Calculated properties

* CdO (Fm-3m), (001) surface, 9.4 Å film: LDA (remark: doubtful) workfunction 5.30 eV
* cobalt aluminide, thin film exposing the (001) face, about 12 Å thick (on the ordered crystal's own axes): PBEsol workfunction 4.45 eV
* CdAu2Ca (110) surface (#225), 9.7 Å film: AM05 workfunction 3.02 eV
* Ta2VC3 (Immm), (001) surface, 18.5 Å film: PBEsol workfunction 4.15 eV
* rock-salt cerium monosulfide (110) surface, 16.1 Å film: PBE workfunction 2.44 eV [experimental value: CeS (phase not stated): work function 3.66 eV (1500 K, thermionic emission)]
* AlAu2Mg (10-10) surface (#194), 7.6 Å film: PBE workfunction 4.34 eV
* SnNi2Li (110) surface (#225), 10.6 Å film: PBE workfunction 4.11 eV
* tetragonal WSi2 (I4/mmm), (110) surface, 11.3 Å film: optB88-vdW workfunction 4.51 eV [experimental value: WSi2 (I4/mmm): work function 4.62 eV]
* FeB-type titanium monosilicide (100) surface, 6.5 Å film: PBE workfunction 2.97 eV
* ordered LiMg0.5Cd0.5 (110) surface (#225), 7.1 Å film: PBE workfunction 3.67 eV
* W3Ge2Si4 (100) surface (#12), 17.8 Å film: LDA workfunction 4.88 eV
* bismuth-I (0001) surface, 7.8 Å film: PBEsol (remark: doubtful) workfunction 4.17 eV [experimental value: Bi (R-3m): work function 4.31 eV (298 K, photoelectric)]
* Sn2In2Au (010) surface (#42), 7.3 Å film: PBEsol workfunction 4.24 eV
* β-antimony tetroxide (001) surface (#15), 3.9 Å film: PBEsol workfunction 6.07 eV
* fluorite-type In2Au (110) surface, 11.8 Å film: PBE workfunction 4.18 eV
* TaTiC2 (11-20) surface (#166), 9.3 Å film: PBE workfunction 3.67 eV